Calculated properties

With r²SCAN, we obtain for BiAu6Pd2 (C2/m) a plasma frequency ω_p of 5.03 eV, a v_F,rms of 7.37 ×10⁵ m/s, an interconnect figure of merit ρλ of 15.1 ×10⁻¹⁶ Ω m², a lowest free-carrier plasma energy of 4.23 eV, a maximum plasma frequency of 5.61 eV and a best-axis ρλ of 12.5 ×10⁻¹⁶ Ω m².
Calculations on Ti4YN6 (Cmcm) with r²SCAN yield a D(E_F) of 0.16 per eV per atom.
With r2SCAN shifted to the HSE06 gap, we obtain for RbZn(HSeO3)2Br (P2/c) a direct absorption edge (α = 1 μm⁻¹) of 5.68 eV, a calculated absorption edge offset above E_g of 0.11 eV, a direct absorption edge (α = 10 μm⁻¹) of 6.14 eV, an absorption coefficient at 589 nm from direct transitions of 0.00 per μm and a photovoltaic efficiency limit of a 0.5 μm film from direct optical transitions of 0.0 %.
Calculations on CuZnSnO4 (Imma) with r2SCAN+U yield a ΔE_f of -1.54 eV/atom.
With r²SCAN, we obtain for CdLiPS4 (I-4) an occupation n_4d per Cd atom of 10, a cadmium 4d band centre (filled states only, valence band top at zero) of -7.65 eV, an occupation n_3p per P atom of 2.8, an occupation n_3p per S atom of 4.8 and a sulfur 3p band centre (filled states only, valence band top at zero) of -2.13 eV.
Calculations on the 99Ru Mössbauer spectrum of MgRuCuZn (Pmmm) with r²SCAN yield a Ru isomer shift δ (vs. Ru metal) of -0.58 mm/s, a Mössbauer quadrupole coupling of ruthenium of 0.12 mm/s, a principal component of the electric field gradient at the ruthenium site of 1.53 ×10²¹ V/m² and an asymmetry parameter of the electric field gradient at Ru of 0.85.
With r²SCAN, we obtain for MgO (magnesium oxide) (P3m1) an elastic stiffness constant C11 of 202 GPa, an elastic stiffness constant C12 of 105 GPa, an elastic stiffness constant C13 of 83.6 GPa, an elastic stiffness constant C33 of 185 GPa, an elastic stiffness constant C44 of 53.8 GPa and an elastic stiffness constant C14 of -0.1 GPa.
Calculations on GaSb3Se6 (Cmc2_1) with r2SCAN+rVV10 yield an average electron effective mass of 0.82 mₑ.
Calculations on V2TlCs3Cl9 (C2/m) with r2SCAN+U+rVV10 yield a V spin moment magnitude (with SOC) of 2.11 Bohr magnetons.
Calculations on La3Mg3PdAu2 (P-62m) with r²SCAN yield a D(E_F) of 0.81 per eV per atom.
With HSE06, we obtain for Co3GdBa4O12 (Cm) a calculated electronic band gap of 1.77 eV.
With r²SCAN, we obtain for PdRhV (Cmcm) an elastic stiffness constant C11 of 345 GPa, an elastic stiffness constant C12 of 170 GPa, an elastic stiffness constant C13 of 148 GPa, an elastic stiffness constant C22 of 331 GPa, an elastic stiffness constant C23 of 148 GPa and an elastic stiffness constant C33 of 357 GPa.
With r²SCAN, we obtain for Ni9Zr2Sc (P4/mmm) a real part of the dielectric constant at a wavelength of 633 nm of 6.0 and an imaginary part of the dielectric constant at a wavelength of 633 nm of 48.
With r2SCAN+rVV10 shifted to the HSE06 gap, we obtain for Y2LaRb3S6 (C2/m) an index of refraction at 589 nm for light polarized perpendicular to the ab-plane of 2.15, a refractive index along the b axis at 589 nm of 2.26 and a refractive index along the a axis at 589 nm of 2.26.
With r²SCAN, we obtain for Ti2Hf3Ge3 (P6_3/mcm) an imaginary dielectric function ε_2 (interband only) at 0.5 eV of 44, an imaginary dielectric function ε_2 (interband only) at 0.75 eV of 34, an imaginary dielectric function ε_2 (interband only) at 1 eV of 24, an imaginary dielectric function ε_2 (interband only) at 1.25 eV of 21, an imaginary dielectric function ε_2 (interband only) at 1.5 eV of 18 and an imaginary dielectric function ε_2 (interband only) at 2 eV of 23.
Calculations on PuTl2O2Cl4 (C2/m) with r2SCAN+rVV10 yield an electron effective mass m_n* (density of states) of 12 mₑ, a conduction band effective density of states N_c at room temperature of 1.1e+21 per cm³, a spacing of the two lowest conduction bands in the spin channel of the CBM of 0.15 eV, a spin splitting between the conduction band edges of 0.29 eV, a hole effective mass of 2.1 mₑ and a valence-band density-of-states effective mass of 3.1 mₑ.